{"formula": "ordered Mg0.6Zn0.4O", "sg": "Immm, no. 71", "xc": "DFT (PBEsol)", "remark": "without LO-TO splitting", "highest optical phonon frequency at Γ [cm⁻¹]": 581}